DFT results

cobalt metal (Co) (space group Fm-3m), free-standing 3 nm thick (111) film, 15-layer slab
functional: GGA-PBEsol
maximum atomic magnetic moment: 1.70 Bohr magnetons
algebraically smallest magnetic moment on any atom (largest moment defined as positive): 1.60 Bohr magnetons
net total of the atom-resolved magnetic moments (15-atom cell): 24.26 Bohr magnetons